compound; case; theory; remark; net Ru growth per cycle (100 °C) [atoms/nm²]; net Ru growth per cycle (200 °C) [atoms/nm²]; net Ru growth per cycle (300 °C) [atoms/nm²]; net Ru growth per cycle (400 °C) [atoms/nm²]
thermal ALD of ruthenium films on Ru(0001) from Ru(CH₂CHCHCH₂)(CO)₃, with CH₃CH₂OH as the second reactant; doses: 10 Pa for 2 s then 100 Pa for 10 s, with 5 s purges; a mean-field microkinetic model on rev-vdW-DF2 (worse than guessing on published processes); "this model missed its lab check; the precursor already loosens a ligand as it lands; the model has no sink for the precursor's carbon, so any that stays limits growth; no growth of Ru, with solid C favoured; that may be false, as this functional puts deposition too far uphill"; 0.00; 0.00; 0.00; 0.00